First-principles data

When cubic LiNbIrGa [F-43m, #216] is calculated with PET-OMAD-S (machine-learned potential), the Hill-averaged shear modulus G_H is 63.59 GPa, the Hill-averaged Young's modulus is 169.1 GPa, the elastic stiffness constant C11 is 204.1 GPa, the elastic stiffness constant C12 is 145.8 GPa, the elastic stiffness constant C44 is 106.4 GPa and the Poisson's ratio (Voigt–Reuss–Hill average) is 0.330.
We ran r2SCAN on cubic MnPtCoSn [F-43m, #216] (remark: doubtful: the cell is unstable against strain in DFT) and found that its Hill-averaged shear modulus G_H is 59.54 GPa, its Hill-averaged Young's modulus is 159.3 GPa, its elastic stiffness constant C11 is 205.1 GPa, its elastic stiffness constant C12 is 142.5 GPa, its elastic stiffness constant C44 is 91.39 GPa and its Poisson's ratio (Voigt–Reuss–Hill average) is 0.338.
We ran PBEsol on tetragonal Ba6SiGeO2 [P4/mmm, #123] and found that its Hill-averaged shear modulus G_H is 27.21 GPa, its Hill-averaged Young's modulus is 67.41 GPa, its elastic stiffness constant C11 is 84.83 GPa, its elastic stiffness constant C12 is 22.00 GPa, its elastic stiffness constant C13 is 22.15 GPa and its elastic stiffness constant C33 is 84.72 GPa.
We ran r2SCAN on tetragonal ordered InP0.25Sb0.75 [I-42m, #121] and found that its Hill-averaged shear modulus G_H is 25.16 GPa, its Hill-averaged Young's modulus is 64.40 GPa, its elastic stiffness constant C11 is 71.30 GPa, its elastic stiffness constant C12 is 37.55 GPa and its elastic stiffness constant C13 is 37.63 GPa.
When orthorhombic Cd2SnSiAs4 [Ama2, #40] is calculated with PET-OMAD-S (machine-learned potential), the Hill-averaged shear modulus G_H is 23.69 GPa, the Hill-averaged Young's modulus is 62.37 GPa, the max. Γ phonon freq. (computed cell) is 416.4 cm-1, the energy relative to the I-4 ordering is 28.48 meV per atom, the Poisson's ratio (Voigt–Reuss–Hill average) is 0.317 and the polycrystalline longitudinal sound velocity is 4.053 km/s.
When Nb2Pt7 [C2/m] is calculated with PET-OMat-S (machine-learned potential), the Hill-averaged shear modulus G_H is 39.80 GPa, the Hill-averaged Young's modulus is 112.6 GPa, the Poisson's ratio (Voigt–Reuss–Hill average) is 0.415, the polycrystalline longitudinal sound velocity is 3.981 km/s, the polycrystalline shear wave velocity is 1.518 km/s and the Debye temperature from elastic constants is 201.1 K.
When triclinic AlSe2 [P-1, #2] is calculated with r²SCAN+D3(BJ), the Hill-averaged shear modulus G_H is 12.94 GPa, the Hill-averaged Young's modulus is 32.27 GPa and the Poisson's ratio (Voigt–Reuss–Hill average) is 0.247.
When MnFe5Co6 [Cmmm] is calculated with SevenNet-0 (machine-learned potential) (remark: doubtful: it relaxed to a cell whose proportions differ from the given one's by over 8%), the Hill-averaged shear modulus G_H is 52.94 GPa, the Hill-averaged Young's modulus is 137.3 GPa, the Poisson's ratio (Voigt–Reuss–Hill average) is 0.296, the polycrystalline longitudinal sound velocity is 4.583 km/s, the polycrystalline shear wave velocity is 2.466 km/s and the Debye temperature from elastic constants is 369.3 K.